Simulation summary

Sc2HfP2(101) surface in P4/mbm, #127, film 12.7 angstroms in thickness by r2SCAN meta-GGA -> electron work function 3.65 eV
NbSn2S6, two-dimensional (2D) nanosheet by vdW-DF3-opt1 -> electron work function 5.82 eV
VTaC2, slab cut parallel to the (100) plane, ca. 13 Å thick by HSE06 hybrid DFT -> electron work function 3.81 eV
BaYPt2P2(11-20) surface in P-3m1, #164, film 10.3 angstroms in thickness by HSE12s -> electron work function 3.60 eV
bowieite (rhodium sesquisulfide), (010) surface, film 11.9 angstroms in thickness by DFT (PBEsol) -> electron work function 5.52 eV
Zr2PdH2, slab cut parallel to the (100) plane, ca. 8 Å thick by r2SCAN meta-GGA -> electron work function 3.84 eV
NbNi2Al in P4/mmm, (110) surface, 17.6 Å film by r2SCAN+rVV10 -> electron work function 4.49 eV
PtSeTe(010) surface in P2_1/m, #11, film 3.9 angstroms in thickness by DFT (PBEsol) -> electron work function 4.34 eV
La4In3(11-20) surface in R-3, #148, film 14.6 angstroms in thickness by HSEsol -> electron work function 2.73 eV
Ti3Se in Cmcm, (010) surface, 9.4 Å film by DFT-LDA -> electron work function 4.10 eV
AuGa(110) surface in Pnma, #62, film 4.7 angstroms in thickness by HSE06 hybrid DFT -> electron work function 4.47 eV
V5Ir(010) surface in Cmmm, #65, film 6.2 angstroms in thickness by r2SCAN meta-GGA -> electron work function 4.76 eV
Mo2VO6(001) surface in P4_2/mnm, #136, film 12.5 angstroms in thickness by DFT (PBEsol) -> electron work function 3.97 eV
Ta2Te2Se, neutral Te vacancy (V(Te)) (site 1 of 2) in a sheet, 30-atom supercell by r2SCAN meta-GGA -> electron work function 4.79 eV
ZrRuAl in P-62m, (10-10) surface, 14.7 Å film by DFT (PBEsol) -> electron work function 4.00 eV
CaZn2Si2 in I4/mmm, (100) surface, 6.3 Å film by DFT-LDA -> electron work function 4.23 eV
Fe6PdNi5(010) surface in Cmmm, #65, film 15.9 angstroms in thickness by HSE06 hybrid DFT -> electron work function 4.33 eV
Fe2Co2PtNi(10-10) surface in P-3m1, #164, film 10.5 angstroms in thickness by HSE06 hybrid DFT -> electron work function 4.04 eV
MnNiSe2(10-10) surface in P-3m1, #164, film 9.4 angstroms in thickness by DFT (PBEsol) -> electron work function 4.99 eV
ScPt2Si2(100) surface in P4/nmm, #129, film 7.7 angstroms in thickness by r2SCAN+SOC -> electron work function 4.54 eV
Ta5Nb4Pd(101) surface in P4/mmm, #123, film 12.8 angstroms in thickness by r2SCAN+SOC -> electron work function 3.56 eV
YCuSi in P63/mmc, (11-20) surface, 6.1 Å film by r2SCAN+D3(BJ)-ATM -> electron work function 4.14 eV
Hf4CoBi2 in I4/mcm, (101) surface, 11.5 Å film by r2SCAN meta-GGA -> electron work function 3.53 eV
ordered LaIn0.5Ga0.5(110) surface in P4/mmm, #123, film 10.7 angstroms in thickness by MS-PBEl -> electron work function 2.75 eV